{"formula": "NbVAl2", "sg": "P4/mmm", "xc": "r2SCAN", "average volume per atom [Å³ per atom]": 15.6}
{"formula": "AgAm5S8", "sg": "I-4", "xc": "r2SCAN", "average volume per atom [Å³ per atom]": 21.5}
{"formula": "V12Ga3Sb", "sg": "Pmmm", "xc": "r2SCAN", "average volume per atom [Å³ per atom]": 14.0}
{"formula": "RbCeBe2Cl8", "sg": "R-3", "xc": "r2SCAN+U", "average volume per atom [Å³ per atom]": 26.3}